Simulation summary

[DFT-r2SCAN] AlGaS2Se (No. 8), +0.5% (100) biaxial strain: lowest q = 0 optical phonon frequency ν_opt (minus sign if imaginary) = 92.17 1/cm, mean high-frequency relative permittivity = 5.255, isotropically averaged refractive index n(λ → ∞) = 2.292
[DFT-PBEsol] Mg7S2Se3Te2 (No. 160), +1% (0001) biaxial strain: perpendicular strain ε_⊥ along the (0001) normal = -0.806 %
[MACE-MPA-0 (machine-learned potential)] Al3Ru4Zr (No. 123): C44 = 92.73 GPa, Hill-averaged Poisson ratio = 0.272, polycrystalline P-wave velocity = 6.354 km s⁻¹, transverse acoustic velocity v_T in polycrystalline form = 3.557 km s⁻¹, elastic Debye temperature θ_D = 480.6 K
[r2SCAN+rVV10] ZrGeS3Se (No. 36): effective mass of electrons = 0.60 m_e
[SevenNet-l3i5 (machine-learned potential)] AlCd4 (No. 71) (remark: doubtful: it relaxed to a cell whose proportions differ from the given one's by over 8%; without LO-TO splitting): highest Γ-point phonon frequency = 129 1/cm
[DFT-r2SCAN] PbSnGe10 (No. 8): density of electronic states g(E) within roughly 0.4 eV on either side of the Fermi level = 0.078 states/eV per atom, highest phonon frequency at q = 0 for the cell used in the calculation = 276.0 1/cm, formation energy referenced to the P3m1 phases of SnGe5 and PbGe5 = 1.211 meV atom⁻¹
[MS-B86bl] AuK3Se2 (No. 167): formation energy from the elements = -1.00 eV/atom
[DFT-PBEsol] Ti4C2GeSn (No. 187): calculated band gap E_g = 0.00 eV
[DFT-HSE06] Al2PtRu2Ti (No. 65): formation energy from the elements = -1.11 eV/atom
[LAK] AgTi3 (No. 223): formation energy from the elements = 0.16 eV/atom
[DFT-HSE06] InTlCuAgS4 (No. 82): calculated band gap E_g = 0.61 eV
[WC] In2Pt4YCa (No. 187): calculated band gap E_g = 0.00 eV
[DFT (LDA)] AlZn2Ca (No. 166): density of electronic states g(E) within roughly 0.2 eV on either side of the Fermi level = 0.449 states/eV per atom, mean magnitude of the group velocity on the Fermi surface = 6.965 10⁵ m/s
[PET-OMat-S (machine-learned potential)] CoLaSb2 (No. 129) (remark: without LO-TO splitting): highest Γ-point phonon frequency = 208 1/cm
[HSEsol] MgYPt4 (F-43m), on the lattice of MgYNi4: calculated band gap E_g = 0.00 eV
[DFT (LDA)] RuRh3 (P4/mmm): calculated band gap E_g = 0.00 eV
[DFT-r2SCAN] La2AlGaO6 (R-3): mean high-frequency relative permittivity = 4.483, isotropically averaged refractive index n(λ → ∞) = 2.117, refractive index difference n_e − n_o = -0.032
[DFT-PBEsol] Bi2Al2Sr (No. 194): G_Hill = 23.11 GPa, Hill-averaged Young's modulus = 58.29 GPa, C11 = 74.75 GPa, C12 = 28.55 GPa, C13 = 23.86 GPa, C33 = 65.38 GPa
[DFT-r2SCAN] V3NbPt4 (No. 139): density of electronic states g(E) within roughly 0.2 eV on either side of the Fermi level = 0.614 states/eV per atom
[RPA@r2SCAN] Ga3AlMg2O8 (No. 166): formation energy from the elements = -2.66 eV/atom
[DFT-HSE06] Al4Ti2Sc (No. 139): density of electronic states g(E) within roughly 0.2 eV on either side of the Fermi level = 0.609 states/eV per atom
[MACE-MPA-0 (machine-learned potential)] InSrBa2N (No. 123): cell volume per atom = 34.4 Å3/atom
[Hartree-Fock+SOC] BaSr2O3 (Immm): cell volume per atom = 19.3 Å3/atom
[WC] Al2Co2Si (No. 164): formation energy from the elements = -0.58 eV/atom